We ran r2SCAN+rVV10 on Sr4Ca2Bi5 [Ibam] and found that its average Bader charge of Sr is 1.35 e, its average Bader charge of Ca is 1.34 e and its average Bader charge of Bi is -1.62 e.
We ran r2SCAN on IrNi3Sc2Si4 [No. 115] and found that its imaginary part of the interband dielectric function at 3 eV is 14 and its imaginary part of the interband dielectric function at 5 eV is 8.3.